Simulation summary

indium zinc oxide (amorphous, 1 In per 5 Zn), O atom (bonded to 4 Zn; 2.96 Å from the defect) at an O vacancy holding one H (charge +1; as H on metal; the missing O was bonded to 2 In and 1 Zn; nearest metals Zn at 2.0 Å, In at 2.1 Å, In at 2.5 Å, Zn at 2.8 Å and Zn at 3.2 Å) | HSE06 on r²SCAN geometries (remark: such values missed their lab check; a learned potential made the glass) | quadrupole coupling C_Q of ¹⁷O: -2.55 MHz
non-crystalline In–Ga–Zn oxide with [In]:[Ga]:[Zn] = 3:1:1, O atom (bonded to 2 In, 1 Ga and 1 Zn; 2.82 Å from the defect) at interstitial H (charge -1; as a hydroxyl; nearest metals Zn at 2.3 Å, In at 2.4 Å, In at 2.5 Å, In at 3.0 Å and In at 3.2 Å) | r²SCAN (remark: such values missed their lab check; a learned potential made the glass; it may ionize in a larger cell; metals trap two of the electrons, and in HSE06 such forms are almost never as stable as charge +1) | quadrupole coupling C_Q of ¹⁷O: -3.42 MHz | field-gradient asymmetry η: 0.67
amorphous In-Ga-Zn oxide (In:Ga:Zn = 1:3:6), O atom (bonded to 1 Ga and 3 Zn; 3.39 Å from the defect) at an O vacancy holding one H (charge -1; as H on metal; the missing O was bonded to 4 Zn; nearest metals Zn at 1.6 Å, Zn at 1.8 Å, Zn at 1.8 Å, Zn at 2.3 Å and Zn at 3.1 Å) | HSE06 on r²SCAN geometries (remark: such values missed their lab check; a learned potential made the glass; metals trap two of the electrons, and in HSE06 such forms are almost never as stable as charge +1) | quadrupole coupling C_Q of ¹⁷O: 2.69 MHz
gallium zinc oxide (amorphous, 1 Ga per 2 Zn), O atom (bonded to 1 Ga and 3 Zn at 1.91 to 2.02 Å), melt-quench model no. 4, without defects | r²SCAN (remark: such values missed their lab check; a learned potential made the glass; the sign means little, as η is near 1) | quadrupole coupling C_Q of ¹⁷O: -1.54 MHz | field-gradient asymmetry η: 0.99